- FePt2Ni (I4/mmm): PBEsol+DMFT largest long-lived d-shell local moment in the paramagnetic state 2.707 Bohr magnetons, largest instantaneous d-shell magnetic moment 2.901 Bohr magnetons
- monoclinic NbZrV2Se8 (P2/m), pressure: 1 GPa: PBEsol+DMFT largest long-lived d-shell local moment in the paramagnetic state 0.975 Bohr magnetons, largest instantaneous d-shell magnetic moment 2.030 Bohr magnetons, ratio of the quasiparticle effective mass to the band mass 1.756
- cubic TiCoCu4 (F-43m), constrained to the ZrCoCu4 lattice: PBEsol+DMFT largest long-lived d-shell local moment in the paramagnetic state 0.870 Bohr magnetons, largest instantaneous d-shell magnetic moment 1.687 Bohr magnetons, ratio of the quasiparticle effective mass to the band mass 1.739
- cubic Co3RhAl4 (Im-3m): PBEsol+DMFT largest long-lived d-shell local moment in the paramagnetic state 0.169 Bohr magnetons, largest instantaneous d-shell magnetic moment 1.335 Bohr magnetons, ratio of the quasiparticle effective mass to the band mass 1.380